First-principles data

According to DFT (r2SCAN), Sc2Zr4N3S3 (C2/c) has a ρλ figure of merit along the worst transport axis of 32.3 ×10⁻¹⁶ Ω m².
According to DFT (r2SCAN), Lu7YO12 (I212121) has an O 2p electron count per atom (filled states) of 4.9 and an occupied O 2p band centre relative to the VBM of -2.02 eV.
At the DFT (r2SCAN) level, HfPd4Al5 (P4/mmm) shows a shear elastic modulus of 62.5 GPa, a Young's modulus of 165 GPa, a Poisson's ratio ν of 0.32, a volumetric mass density of 8.15 g/cm^3, a bulk modulus of elasticity of 156 GPa and a universal anisotropy of 1.3.
At the DFT (r2SCAN) level, Gd3Y13O24 (P1) shows a N_V (300 K) of 4.1e+20 cm^-3, an energy separation to the next valence band of the same spin of 0.00 eV and an E_VBM − E_VBM(opposite spin) of 0.04 eV.
At the DFT (r2SCAN) level, Cr3Rh2Ir3 (Immm) shows a reflectance trough wavelength of 520 nm and a reflectance at the dip of 62 %.
At the DFT (r2SCAN) level, Mg2PtSi2 (P4/mbm) shows a volume per atom of 17 A^3/atom.
According to r2SCAN+rVV10, Hg(ClO3)(OH) (Pbcm) has an elastic stiffness constant C11 of 55.1 GPa, an elastic stiffness constant C12 of 37.8 GPa, an elastic stiffness constant C13 of 28.7 GPa, an elastic stiffness constant C22 of 45.8 GPa, an elastic stiffness constant C23 of 23.3 GPa and an elastic stiffness constant C33 of 61.3 GPa.
According to DFT (r2SCAN), Rh4Zn3Ga (I4/mmm) has an orbital-resolved DOS at E_F for Rh 4d (eV⁻¹ per Rh atom) of 0.55, an orbital-resolved DOS at E_F for Zn 3d (eV⁻¹ per Zn atom) of 0.020, an orbital-resolved DOS at E_F for Ga 4s (eV⁻¹ per Ga atom) of 0.047 and an orbital-resolved DOS at E_F for Ga 4p (eV⁻¹ per Ga atom) of 0.19.
According to r2SCAN+U, MnSb3(PO4)4 (Pm) has a volumetric mass density of 4.16 g/cm^3.
According to DFT (r2SCAN), Y2CuO4 (I4/mmm) has a formation energy from the elements of -3.0 eV per atom.
According to DFT (r2SCAN), Ag5Zn (R32) has an absorptive part of the interband relative permittivity at 3 eV of 1.9 and an absorptive part of the interband relative permittivity at 5 eV of 3.7.
According to hybrid DFT (HSE06), PdF4 (P212121) has a calculated energy band gap of 2.8 eV.
According to DFT (r2SCAN), MgPd12Ag3 (P4/mmm) has an absorptive part of the interband relative permittivity at 3 eV of 9.8 and an absorptive part of the interband relative permittivity at 5 eV of 4.7.
According to DFT (r2SCAN), CaPdGa3 (I4mm) has an unscreened Drude plasma energy of 6.27 eV, a lowest bare plasma energy over all polarisations of 6.17 eV, a lowest plasmon frequency of 13.22 eV, a localised surface plasmon Q factor (−ε_1/ε_2) for 633 nm light of 0.97, a solar absorptance α_s (opaque) of 31 % and a fraction of daylight transmitted by a 10-nm-thick film of 30 %.
At the r2SCAN+U+rVV10 level, MnH2Cl2 (C2/m) shows an in-plane electron mass of 1.2 m0, an electron density-of-states effective mass of 3.3 m0, a N_c at room temperature of 1.5e+20 cm^-3, an energy offset of the next same-spin conduction band of 0.93 eV, an energy separation to the opposite-spin conduction band minimum of 1.00 eV and a m_h* of 2.8 m0.
According to DFT (r2SCAN), ordered Ba0.5Sr0.5Zn (P4/mmm) has a hyperbolic window width of 0.00 eV and a mean imaginary part of the interband dielectric function from 800 to 2500 nm of 28.